Simulation summary

[hybrid DFT (HSE06)] YbHg2, film with its surfaces parallel to the (11-20) planes, thickness ~10 Å, Ag replacing the outermost Hg atoms: work function = 3.49 eV
[BEEF-vdW] Zr3MoAl2N2 in P3m1, No. 156, (11-20) surface, 7.9 Å slab: work function = 3.48 eV
[vdW-DF3-opt1] HfNb2Mo8 in C2/m, No. 12, (110) surface, 9.3 Å slab: work function = 4.01 eV
[hybrid DFT (HSE06)] TiW2NbO8 in Cmm2, (010) surface, 3.4 Å film (remark: doubtful): work function = 5.11 eV
[DFT (PBEsol)] V2RhPt3 in Pmm2, No. 25, (110) surface, 4.4 Å slab: work function = 5.13 eV
[HSE12s] Ca2Ni3CuSi2 in P3m1, No. 156, (11-20) surface, 4.0 Å slab: work function = 3.51 eV
[DFT (PBEsol)] ordered CoGa0.5Al0.5 in Fm-3m, No. 225, (110) surface, 10.0 Å slab: work function = 4.95 eV
[DFT (PBEsol)] Ba2CaAg2S4 in C2/m, No. 12, (010) surface, 6.1 Å slab: work function = 3.34 eV
[DFT (PBEsol)] La3AgAl3Ge2 in P-62m, No. 189, (10-10) surface, 18.9 Å slab: work function = 2.51 eV
[DFT (r2SCAN)] HfCrN in P4/nmm, No. 129, (100) surface, 7.7 Å slab (remark: doubtful): work function = 3.92 eV
[DFT (PBEsol)] TiVAs in P4/nmm, No. 129, (101) surface, 9.5 Å slab: work function = 3.31 eV
[hybrid DFT (HSE06)] Hf2CrRh in P4/mmm, No. 123, (110) surface, 6.8 Å slab: work function = 4.05 eV
[DFT (r2SCAN)] Ti3AgTe6 in R-3, No. 148, (11-20) surface, 9.8 Å slab: work function = 5.04 eV
[hybrid DFT (HSE06)] Y5CS5 in C2/m, (100) surface, 17.2 Å film: work function = 3.05 eV
[r²SCAN+D3(BJ)] delta-Pd2Al3, (11-20) surface, 4.2 Å slab: work function = 4.72 eV
[DFT (LDA)] IrCo in P-3m1, No. 164, (10-10) surface, 9.2 Å slab: work function = 5.14 eV
[DFT (PBEsol)] V2W5, film with its surfaces parallel to the (001) planes, thickness ≈ 14 Å, indexed as {310} in the underlying cubic cell, Ta substituted for the outermost W: work function = 3.81 eV
[hybrid DFT (HSE06)] MgPd6Ga8 in R-3, (0001) surface, 10.3 Å film: work function = 4.41 eV
[WC] WAlO4 in Cmmm, No. 65, (100) surface, 12.7 Å slab: work function = 7.09 eV
[HSE03] ZrNb2Mo2 in Cmcm, No. 63, (001) surface, 4.7 Å slab: work function = 4.33 eV
[DFT (r2SCAN)] Ta3MoAs3P in Cm, (010) surface, 5.0 Å film: work function = 4.41 eV
[vdW-DF-C09] TaNi2P2, film with its surfaces parallel to the (11-20) planes, slab thickness of about 15 Å, indexed in the ordered cell, Ni atoms nearest the surface replaced with Ru: work function = 4.64 eV
[DFT (r2SCAN)] AuAg2S2 in I4/mmm, No. 139, (101) surface, 7.2 Å slab: work function = 5.63 eV
[HSE12s] Nb2B3 in Cmcm, No. 63, (001) surface, 6.2 Å slab: work function = 4.37 eV